1. magnesium metagermanate (space group C2/m): r2SCAN shear modulus 77 GPa, Young's modulus 195 GPa
2. Cu3VTe3Se (space group R3m): HSE06 computed band gap 0.00 eV
3. AsCs8O35SiTaTi10Zr4 (space group P1): r2SCAN net moment 0.00 μB per atom
4. TaNb38O40 (space group P1), (120) surface: r2SCAN surface energy 1.69 J/m²